Crystal  Theory  Remark  Result
GaN(10-10)–TaPt3 interface  DFT-r2SCAN  -  interface energy 1.49 J/m²
amorphous SiO2/largely crystalline HfO2 with a mixed oxide layer of 75% B and 25% In  DFT-r2SCAN  a learned potential made the glass  threshold shift -0.153 V; added thickness 2.255 Å; energy per cation from its crystalline oxide 0.195 eV
3C-SiC(100)–CaAg interface  r2SCAN with HSE06 band edges  this method failed its lab check  electron barrier 0.52 eV; hole barrier 1.70 eV
cubic ScS(100)/chalcopyrite MgGeAs2(001) junction  r2SCAN+rVV10  this method failed a lab check: work of separation  work of separation 1.04 J/m²
junction between ZnSTe (Te fraction 0.25) and Ge grown on Ge(110)  HSE06+SOC  this method failed a lab check: barrier for electrons  electron barrier from the first layer into the second -0.031 eV
GeS on WSi2N4  HSE06 with r2SCAN's spin-orbit shift  -  computed lower sheet's gap 2.730 eV; computed upper sheet's gap 2.380 eV
GaN(000-1)–Mg2Y interface  DFT-r2SCAN  -  interface energy -0.10 J/m²
amorphous Lu0.8Si0.2O1.6 on GaN  DFT-r2SCAN  a learned potential made the glass  insulator density 7.930 g/cm³; insulator's optical permittivity 3.351